Computed values

Li2CaTiO4 (Pmn21); r²SCAN, static, by perturbation theory; powder-averaged static d: 2.39 pm/V; largest static d for like polarisations: 3.38 pm/V
TlNbTeO5 (Cc); r²SCAN, static, by perturbation theory; powder-averaged static d: 7.38 pm/V; largest static d for like polarisations: 9.90 pm/V
Li2Zn2In3P5 (I-4m2); r²SCAN, static, by perturbation theory; powder-averaged static d: 64.25 pm/V; largest static d for like polarisations: 87.78 pm/V
LuHCl2 (R3m); r²SCAN, static, by perturbation theory; powder-averaged static d: 0.39 pm/V; largest static d for like polarisations: 0.56 pm/V